Simulation summary

Task: estimate the r2SCAN+rVV10 result for InGa₂AsP₂ [Cm, monoclinic].
Answer: magnetic moment 0.00 μ_B/atom

Task: estimate the optB86b-vdW result for δ-AlO(OH) [Pmn2₁, orthorhombic].
Answer: magnetic moment 0.00 μ_B/atom

Task: estimate the r2SCAN+rVV10 result for ordered NaI₀.₆Br₀.₄ [Immm, orthorhombic].
Answer: magnetic moment 0.00 μ_B/atom

Q: What does r2SCAN+rVV10 give for rock-salt SnS?
A: The magnetic moment is 0.00 μ_B/atom.

Q: What does r2SCAN meta-GGA give for LiBa₂(BO₃)F₂ [P4̄2₁m, tetragonal]?
A: The magnetic moment is 0.00 μ_B/atom.

Task: estimate the rev-vdW-DF2 result for SnBrF3 [P4/nmm].
Answer: magnetic moment 0.00 μ_B/atom

Q: What does r2SCAN meta-GGA give for the copper protactinium chloride CuPaCl₆ [R3, rhombohedral]?
A: The magnetic moment is 0.00 μ_B/atom.

Q: What does r2SCAN meta-GGA give for intermetallic LaPb [Pmmm, orthorhombic]?
A: The magnetic moment is 0.00 μ_B/atom.

Task: estimate the r2SCAN+rVV10 result for the calcium phosphide Ca₅P₈ [P1̄, triclinic].
Answer: magnetic moment 0.00 μ_B/atom

Task: estimate the r2SCAN meta-GGA result for RbHClF [Pmn2₁, orthorhombic].
Answer: magnetic moment 0.00 μ_B/atom

Q: What does r2SCAN+rVV10 give for the lithium yttrium chloride LiYCl₄ [P2/c, monoclinic]?
A: The magnetic moment is 0.00 μ_B/atom.

Task: estimate the DFT (PBE) result for intermetallic ThRuBi [F4̄3m, cubic].
Answer: magnetic moment 0.00 μ_B/atom

Q: What does HSE06 hybrid DFT give for K₂Mg₃SiP₄ [C222, orthorhombic]?
A: The magnetic moment is 0.00 μ_B/atom.

Task: estimate the DFT (PBEsol) result for NaIrO3 [Cmcm].
Answer: magnetic moment 0.00 μ_B/atom

Task: estimate the r2SCAN meta-GGA result for TiRhAu2 [Pmmn].
Answer: magnetic moment 0.00 μ_B/atom

Task: estimate the r2SCAN meta-GGA result for MgAsH [Ama2, orthorhombic].
Answer: magnetic moment 0.00 μ_B/atom

Task: estimate the r2SCAN meta-GGA result for the lithium copper vanadium oxide LiCu₂VO₄ [I4̄2m, tetragonal].
Answer: magnetic moment 0.00 μ_B/atom

Q: What does r2SCAN meta-GGA give for Rh2MoO6 [P42/mnm]?
A: The magnetic moment is 0.00 μ_B/atom.

Q: What does r2SCAN meta-GGA give for LiSrH₂Cl [P4mm, tetragonal]?
A: The magnetic moment is 0.00 μ_B/atom.

Task: estimate the r2SCAN meta-GGA result for Ca2AgTa3O10 [I-4m2].
Answer: magnetic moment 0.00 μ_B/atom

Q: What does r2SCAN meta-GGA give for intermetallic BaMg₅ [P6/mmm, hexagonal]?
A: The magnetic moment is 0.00 μ_B/atom.

Task: estimate the r2SCAN meta-GGA result for CuAl8 [I4/mmm].
Answer: magnetic moment 0.00 μ_B/atom

Q: What does r2SCAN meta-GGA give for the niobium gallium boride Nb₃GaB₄ [R3̄m, rhombohedral]?
A: The magnetic moment is 0.00 μ_B/atom.

Q: What does r2SCAN meta-GGA give for the yttrium tungsten ruthenium boride Y₂WRuB₄ [Pmn2₁, orthorhombic]?
A: The magnetic moment is 0.00 μ_B/atom.